Calculated properties

Q: What does LDA give for the AgMgCl3(10-11) surface (space group R-3, rhombohedral) (10.7 Å film)?
A: The electron affinity χ is 4.37 eV.

Task: estimate the HSE06 result for the Rb2TeBr6(101) surface (space group I4/m, tetragonal) (18.6 Å film).
Answer: surface energy γ 0.05 J/m^2

Task: estimate the PBEsol result for the point defect V(Ba)^{0} in NbCrBa2O6 (space group Fm-3m, cubic) (40-atom cell) (remark: not the ground state).
Answer: M_tot per cell 10 μB and maximum spin magnetic moment on a single atom 2.066 μB

Task: estimate the HSE03 result for the In2Rh3Mg(10-10) surface (space group P-3m1, trigonal) (7.7 Å film) (remark: doubtful: it includes the strain energy of another functional's geometry).
Answer: surface energy γ 1.88 J/m^2

Task: estimate the HSE06+D3 result for Sn2WMo2S10 (space group Cm).
Answer: average interlayer spacing 6.212 angstrom

Q: What does r²SCAN give for NbZnF6 (space group R-3, rhombohedral)?
A: The density of states within about 0.2 eV of the Fermi energy is 1.562 states/eV per atom.

Q: What does r²SCAN give for Ru substituting for Ir (site 3 of 4) in V2IrCoGe2 (space group Pm) (1 in 8)?
A: The a-axis lattice constant is 6.922 angstrom, the lattice parameter b is 3.973 angstrom, the lattice constant c is 13.24 angstrom, the mean dopant-site bond length (CN = 8) is 2.472 angstrom and the ΔV_atom/V_atom is -0.087 %.

Q: What does HSE06+D3(BJ) give for a neutral Xe interstitial in Mg2Al2Se3Te2 (space group P-3m1) (63-atom cell)?
A: The calculated max. energy gap near EF is 2.638 eV and the calculated energy of the lowest unoccupied state relative to the highest occupied state is 2.638 eV.

Task: estimate the r²SCAN result for the point defect Co(Pd) in PdNbSi (space group Pnma, orthorhombic) (1 in 8).
Answer: density of states within about 0.4 eV of the Fermi energy 0.538 states/eV per atom

Task: estimate the r²SCAN result for the point defect V(As)^{0} (site 2 of 5) in Al5InAs5Sb (space group Cm, monoclinic) (36-atom cell).
Answer: average outward displacement of the defect's nearest neighbors -0.232 angstrom and largest displacement of a host atom 0.952 angstrom

Task: estimate the HSE06 result for the Ru3Nb5(110) surface (space group P4/mmm, tetragonal) (6.7 Å film).
Answer: calculated Eg 0.00 eV

Task: estimate the PBEsol result for the AgNiPt2(110) surface (space group P4/mmm, tetragonal) (3.9 Å film).
Answer: magnetization M 0.36 μ_B/atom